Simulation summary

We ran r²SCAN on an O atom (bonded to 3 In and 1 Zn; 2.91 Å from the defect) at interstitial H (charge +1; as a hydroxyl; nearest metals Zn at 2.3 Å, Zn at 2.4 Å, In at 2.6 Å, Zn at 2.7 Å and Ga at 2.9 Å) in a-InGaZnO4 at a low density of 4.75 g/cm³ (remark: such values missed their lab check; a learned potential made the glass) and found that its ¹⁷O quadrupole coupling constant (C_Q) is -3.02 MHz and its asymmetry parameter η of the electric field gradient tensor is 0.83.